Li2MgI4 in Cmmm, neutral I-on-Mg antisite, 42-atom cell by AM05 → M$_{tot}$ per cell 3.001 μB, max. atomic spin moment m$_{s}$ 0.853 μB
Ge$_{5}$Si in P31m, indium replacing silicon, 1 in 6 by r²SCAN → cell parameter a 6.904 Å, lattice parameter c 6.581 Å, average distance from the impurity site to the 4 nearest atoms 2.566 Å, per-atom volume change ΔV/V$_{0}$ 1.658 %
Si4CGe3 in P-4m2, Sn substituting for Ge (site 1 of 2), 1 in 12 by AM05 → DOS within ~0.4 eV of E$_{F}$ 0.114 states/eV per atom
AgAu$_{7}$Ga$_{2}$Sb$_{2}$ in I4/mmm, neutral gold vacancy (6-fold site), 24-atom cell, from the pure elements by r²SCAN → ΔE$_{f}$ 1.1 eV
Y5RhPd4 in P4/mmm by PET-OMat-S (machine-learned potential) → bulk modulus 91 GPa
In$_{4}$Sn$_{5}$ in I4/mmm by r²SCAN (remark: doubtful) → DOS within ~0.4 eV of E$_{F}$ 0.447 states/eV per atom
Rb2HgC4N4 in I41/amd, neutral O interstitial, 44-atom cell, from the pure elements by GGA-PBEsol → ΔE$_{f}$ 3.0 eV
Al$_{2}$As$_{3}$Ga in P6$_{3}$mc, (10$\bar{1}$0) surface plane, 10.4 Å film by LDA → E$_{vac}$ − E$_{CBM}$ 4.2 eV
InN$_{8}$Sc$_{5}$Y$_{2}$ in P4/mmm, neutral nitrogen vacancy (next to 2 In, 2 Sc and 2 Y), 32-atom cell, from the pure elements by HSE (remark: doubtful: it includes the strain energy of another functional's geometry) → ΔE$_{f}$ 2.3 eV
Al$_{3}$PdSr in I4mm by GGA-PBEsol → C33 119.8 GPa, C44 42.03 GPa, ν$_{H}$ 0.285, longitudinal wave velocity of the polycrystalline aggregate 5.271 km s⁻¹, transverse elastic wave velocity in the polycrystal 2.890 km s⁻¹, Θ$_{D}$ (elastic) 350.5 K
NScTi in Pnma by GGA-PBEsol → ΔH$_{f}$ -1.4 eV per atom
Ba$_{4}$PPt in C2/c, (001) surface plane, 12.7 Å film by r²SCAN → WF 2.3 eV
Al$_{9}$Hf$_{2}$Sc in P4/mmm, lead replacing aluminum (site 4 of 4), 1 in 36 by r2SCAN+SOC → DOS within ~0.4 eV of E$_{F}$ 0.368 states/eV per atom
AlHfPt in P$\bar{6}$2c, neutral aluminum vacancy, 36-atom cell by HSE → DOS within ~0.4 eV of E$_{F}$ 0.355 states/eV per atom
Ag$_{4}$CuSc in R3m by PET-MAD-S 1.6 (machine-learned potential) → G$_{Hill}$ 33.18 GPa, Young's modulus E in the Hill approximation 88.77 GPa, maximum phonon frequency at Γ (simulation cell) 284.3 1/cm, ν$_{H}$ 0.338, longitudinal wave velocity of the polycrystalline aggregate 3.974 km s⁻¹, transverse elastic wave velocity in the polycrystal 1.966 km s⁻¹
AgAuSn$_{2}$ in Pnnm by SCAN (remark: doubtful: it includes the strain energy of another functional's geometry) → excess enthalpy over a mechanical mixture of P63/mmc AuSn and P63/mmc AgSn -16.63 meV atom⁻¹
AgCl$_{6}$CoRb$_{2}$ in P$\bar{3}$m1 by PET-OMat-S (machine-learned potential) (remark: without LO-TO splitting) → highest optical phonon frequency at Γ 311 1/cm
In$_{5}$S$_{7}$ in C2/m, selenium replacing sulfur (site 3 of 4), 1 in 21 by GGA-PBEsol → ΔE$_{sub}$ 0.2 eV
F$_{3}$Ir$_{2}$O$_{2}$, slab model of the (001) surface, about 11 Å thick (on the ordered crystal's own axes), with Br for the outermost F by r²SCAN → spin polarisation near the Fermi level -10.41 %, max. atomic spin moment m$_{s}$ 0.970 μB
ordered ZnS$_{0.25}$Se$_{0.75}$ in P$\bar{4}$3m, neutral zinc vacancy, 32-atom cell, from the pure elements by r2SCAN+D4 → ΔE$_{f}$ 3.9 eV
Sc2SbBi in P63/mmc, Cd substituting for Sc, 1 in 16 by r2SCAN+SOC → DOS within ~0.4 eV of E$_{F}$ 0.242 states/eV per atom
As$_{2}$CaY$_{2}$ in P4/mbm, (100) surface plane, 11.6 Å film by WC → WF 3.5 eV
As$_{2}$FeO in Pmc2$_{1}$, neutral native oxygen interstitial, 32-atom cell, from the pure elements by SOGGA (remark: doubtful: it includes the strain energy of another functional's geometry) → ΔE$_{f}$ -1.8 eV
wurtzite-stannite Cu$_{2}$MgSe$_{4}$Si, iron replacing magnesium, 1 in 8 by r²SCAN → M$_{tot}$ per cell 4 μB, max. atomic spin moment m$_{s}$ 3.372 μB
vacancy-ordered double perovskite rubidium hexachlorozirconate by B3PW91 → theoretical band gap E$_{g}$ 5.4 eV
Cu$_{2}$HfSe$_{2}$Te in P$\bar{1}$, arsenic replacing selenium (next to 3 Cu and 1 Hf), 1 in 8 by HSE (remark: doubtful: it includes the strain energy of another functional's geometry) → ΔE$_{sub}$ 2.1 eV
Fe$_{5}$Si$_{3}$ in P6$_{3}$/mcm, lithium replacing iron (8-fold site), 5% Li by HSE → DOS within ~0.4 eV of E$_{F}$ 0.238 states/eV per atom, spin polarisation near the Fermi level -24.27 %, M$_{tot}$ per cell 39.67 μB, max. atomic spin moment m$_{s}$ 2.642 μB
Sb$_{2}$Se$_{2}$Te in R3m, sulfur replacing tellurium, 1 in 7 by DSH → theoretical largest energy gap near the Fermi level 0.480 eV, theoretical energy separation between the highest filled and lowest empty states 0.480 eV
Br$_{2}$Cl$_{2}$CuRb$_{2}$ in Cmce, (001) surface plane, 7.1 Å film by GGA-PBEsol → specific surface energy 0.1 J/m²
Zr3IrRh2Zn3 in P31m by GGA-PBEsol → DOS within ~0.4 eV of E$_{F}$ 0.710 states/eV per atom
strontium orthostannate (Sr$_{2}$SnO$_{4}$) in P4$_{2}$/ncm, iron replacing tin, 1 in 4 by HSE (remark: doubtful) → ΔE$_{sub}$ 1.3 eV
La$_{2}$P$_{4}$PtRh$_{3}$ in C222, neutral antisite platinum on the rhodium sublattice (4-fold site), 30-atom cell by r²SCAN → mean outward relaxation of the nearest neighbours around the defect 0.015 Å, largest displacement magnitude among host-lattice atoms 0.229 Å